Computed values

formula & symmetry & case & theory & result & measured \\
\hline
Au$_{2}$NiMn$_{2}$ & I4/mmm & - & r2SCAN meta-GGA & ρ$_{calc}$ 12.35 g cm⁻³; E$_{hull}$ (compound itself excluded from the hull) 68 meV per atom; cohesion energy 3.82 eV per atom; D(E$_{F}$) 0.40 per eV per atom & - \\
rhombohedral TiF3 & R-3c & - & r2SCAN meta-GGA & ρ$_{calc}$ 3.09 g cm⁻³; E$_{hull}$ (compound itself excluded from the hull) -180 meV per atom; cohesion energy 5.48 eV per atom & density 2.98 g/cm³, cohesive energy 5.36 eV per atom (heats of formation) \\
MgFe4MoO8 & C2/m & - & r2SCAN+U & ρ$_{calc}$ 5.07 g cm⁻³; E$_{hull}$ (compound itself excluded from the hull) 11 meV per atom & - \\
CuSiNS & Pca2$_{1}$ & - & DFT (PBE) & ρ$_{calc}$ 3.95 g cm⁻³; E$_{hull}$ (compound itself excluded from the hull) 83 meV per atom; cohesion energy 4.70 eV per atom & - \\
NiZnF$_{5}$ & C2/c & - & r2SCAN+U & ρ$_{calc}$ 4.58 g cm⁻³ & - \\
LiRbO & P4/nmm & - & r2SCAN meta-GGA & ρ$_{calc}$ 3.84 g cm⁻³; E$_{hull}$ (compound itself excluded from the hull) 25 meV per atom; cohesion energy 3.22 eV per atom & - \\
Co$_{4}$F$_{11}$ & P1 & - & r2SCAN+U & ρ$_{calc}$ 3.77 g cm⁻³ & - \\
Pd$_{2}$OF$_{2}$ & C2/c & - & r2SCAN meta-GGA & ρ$_{calc}$ 6.14 g cm⁻³; E$_{hull}$ (compound itself excluded from the hull) 292 meV per atom; cohesion energy 3.35 eV per atom & - \\
trigonal BrFe₂Th & P3̄m1, No. 164 & - & r2SCAN+rVV10 & ρ$_{calc}$ 7.78 g cm⁻³; E$_{hull}$ (compound itself excluded from the hull) 52 meV per atom; cohesion energy 5.00 eV per atom; D(E$_{F}$) 0.63 per eV per atom & - \\
mercury(IV) fluoride & P2$_{1}$/c & - & optB86b-vdW & ρ$_{calc}$ 6.37 g cm⁻³ & - \\
monoclinic B₂BaMgO₅ & C2, No. 5 & - & r2SCAN meta-GGA & ρ$_{calc}$ 3.70 g cm⁻³; E$_{hull}$ (compound itself excluded from the hull) 23 meV per atom; cohesion energy 6.28 eV per atom & - \\
MoLaN$_{3}$ & R3c & - & r2SCAN meta-GGA & ρ$_{calc}$ 7.00 g cm⁻³; E$_{hull}$ (compound itself excluded from the hull) -7 meV per atom; cohesion energy 5.88 eV per atom & - \\
K$_{3}$H$_{9}$B$_{2}$ & P$\bar{3}$m1 & - & r2SCAN+rVV10 & ρ$_{calc}$ 1.33 g cm⁻³; E$_{hull}$ (compound itself excluded from the hull) 13 meV per atom; cohesion energy 3.03 eV per atom & - \\
RhOCl$_{2}$ & Immm & - & r2SCAN+rVV10 & ρ$_{calc}$ 4.39 g cm⁻³; cohesion energy 3.51 eV per atom; D(E$_{F}$) 0.217 per eV per atom & - \\
Sn$_{2}$Mn$_{4}$Ac & P4$_{2}$/mnm & - & r2SCAN meta-GGA & ρ$_{calc}$ 7.33 g cm⁻³; cohesion energy 3.56 eV per atom; D(E$_{F}$) 0.354 per eV per atom & - \\
inverse Heusler GaCoMn$_{2}$ & - & - & DFT (PBE) & ρ$_{calc}$ 8.26 g cm⁻³; E$_{hull}$ (compound itself excluded from the hull) -1 meV per atom; cohesion energy 4.01 eV per atom; D(E$_{F}$) 0.30 per eV per atom & - \\
TaMn$_{4}$S$_{8}$ & R3m & - & r2SCAN meta-GGA & ρ$_{calc}$ 4.24 g cm⁻³; E$_{hull}$ (compound itself excluded from the hull) 40 meV per atom; cohesion energy 4.37 eV per atom; D(E$_{F}$) 0.33 per eV per atom & - \\
LiCsF$_{2}$ & C2/c & - & r2SCAN meta-GGA & ρ$_{calc}$ 4.17 g cm⁻³; E$_{hull}$ (compound itself excluded from the hull) -5 meV per atom; cohesion energy 4.02 eV per atom & - \\
copper tantalum sulfide & I$\bar{4}$2m & - & r2SCAN meta-GGA & ρ$_{calc}$ 5.55 g cm⁻³; E$_{hull}$ (compound itself excluded from the hull) 59 meV per atom; cohesion energy 4.59 eV per atom & - \\
CsP2 & R-3m & no spin & r2SCAN meta-GGA & ρ$_{calc}$ 3.18 g cm⁻³; cohesion energy 2.98 eV per atom; D(E$_{F}$) 0.94 per eV per atom & - \\
Mg$_{2}$YRbS$_{4}$ & R$\bar{3}$m & - & r2SCAN+rVV10 & ρ$_{calc}$ 2.92 g cm⁻³; cohesion energy 4.52 eV per atom & - \\
ZrVTe & P4/nmm & - & r2SCAN+rVV10 & ρ$_{calc}$ 6.57 g cm⁻³; E$_{hull}$ (compound itself excluded from the hull) 204 meV per atom; cohesion energy 4.99 eV per atom; D(E$_{F}$) 0.30 per eV per atom & - \\
Bi$_{4}$Pb$_{2}$Ni & I4/mmm & - & r2SCAN meta-GGA & ρ$_{calc}$ 9.17 g cm⁻³; E$_{hull}$ (compound itself excluded from the hull) 60 meV per atom; cohesion energy 2.71 eV per atom; D(E$_{F}$) 0.23 per eV per atom & - \\
epsilon-titanium(II) oxide & - & - & r2SCAN meta-GGA & ρ$_{calc}$ 5.17 g cm⁻³; E$_{hull}$ (compound itself excluded from the hull) -70 meV per atom; cohesion energy 6.57 eV per atom; D(E$_{F}$) 0.09 per eV per atom & TiO (cubic, Fm-3m): density 4.93 g/cm³; TiO (phase not stated): cohesive energy 1238.8 kJ/mol (enthalpy of atomisation at 298.15 K) \\
Re$_{4}$W$_{3}$B$_{3}$ & P6$_{3}$mc & - & r2SCAN meta-GGA & ρ$_{calc}$ 18.00 g cm⁻³; E$_{hull}$ (compound itself excluded from the hull) 5 meV per atom; cohesion energy 7.51 eV per atom; D(E$_{F}$) 0.55 per eV per atom & - \\
AlMn$_{2}$V$_{2}$C$_{3}$ & P6$_{3}$/mmc & - & DFT (PBEsol) & ρ$_{calc}$ 5.84 g cm⁻³; D(E$_{F}$) 0.22 per eV per atom & - \\
Ir$_{2}$TmLi & Fm$\bar{3}$m & - & DFT (PBE) & ρ$_{calc}$ 14.31 g cm⁻³; E$_{hull}$ (compound itself excluded from the hull) 261 meV per atom; D(E$_{F}$) 0.40 per eV per atom & - \\
BeMgC & F$\bar{4}$3m & - & DFT (PBE) & ρ$_{calc}$ 2.50 g cm⁻³; cohesion energy 4.10 eV per atom & - \\
Mn7VO12 & F-43m & - & r2SCAN meta-GGA & ρ$_{calc}$ 4.81 g cm⁻³; E$_{hull}$ (compound itself excluded from the hull) 86 meV per atom; cohesion energy 5.15 eV per atom; D(E$_{F}$) 0.25 per eV per atom & - \\
NbGaTe & I4/mmm & - & r2SCAN meta-GGA & ρ$_{calc}$ 7.21 g cm⁻³; cohesion energy 4.18 eV per atom; D(E$_{F}$) 0.47 per eV per atom & - \\
GaAgTl$_{2}$F$_{6}$ & R$\bar{3}$m & - & r2SCAN meta-GGA & ρ$_{calc}$ 6.91 g cm⁻³; E$_{hull}$ (compound itself excluded from the hull) 29 meV per atom; cohesion energy 3.72 eV per atom & - \\
Ba2MnReO6 & R-3m & - & r2SCAN meta-GGA & ρ$_{calc}$ 7.33 g cm⁻³; E$_{hull}$ (compound itself excluded from the hull) 32 meV per atom; cohesion energy 5.67 eV per atom; D(E$_{F}$) 0.27 per eV per atom & - \\